Calculated properties

## MnPb8O [P4/nmm]
r²SCAN results
ΔH_f: -0.28 eV per atom

## Hf2VN3 [Immm]
r²SCAN results
ΔH_f: -1.71 eV per atom

## TiFeRbO4 [P321, trigonal]
r2SCAN+U results
density ρ: 3.26 g/cm3

## MgPH2Br [Pmmn, orthorhombic]
r²SCAN results
V/N: 21.6 Å³ per atom

## TlP6Cl [Pc, monoclinic]
r2SCAN+rVV10 results
ΔH_f: -0.24 eV per atom

## Sn2AgLi2 [I41/amd, tetragonal]
r²SCAN results
V/N: 21.0 Å³ per atom

## rucklidgeite (PbBi2Te4) [R-3m]
rev-vdW-DF2 results
density ρ: 7.81 g/cm3
ΔE vs. competing phases: -9 meV per atom
experiment: density = 7.93 g/cm³ (trigonal, X-ray density)

## BiTlCs2F6 [Fm-3m, cubic]
an optimally tuned hybrid with spin-orbit coupling results
computed band gap: 4.88 eV